formula & system & theory & minimum Cu–Mo separation [Å] & net Bader charge of the Cu solute atom [e] & GB expansion along the plane normal, referenced to the clean GB [Å] \\
\hline
copper as an impurity at the Σ = 11 (332) symmetrical tilt boundary about [1-10] in b.c.c. molybdenum & substituted for Mo, areal solute concentration 4.3 atoms/nm² & r2SCAN meta-GGA & 2.47 & -0.54 & -0.20 \\